{"formula": "gaseous CoCp(PF3)", "case": "name: (cyclopentadienyl)(trifluorophosphine)cobalt", "xc": "ωB97M-V//ωB97X-D3(BJ)", "Co 3d share of the orbital emptied by vertical ionization [%]": 93, "C 2p share of the orbital emptied by vertical ionization [%]": 4, "root-mean-square radius of the orbital emptied by vertical ionization [Å]": 0.9}